ordered Cd₀.₄Hg₀.₆Se₀.₂Te₀.₈ (No. 5) | DFT-r2SCAN | energy of mixing from Cd5SeTe4 and Hg5SeTe4 in the I-4 structure: 1.618 meV/atom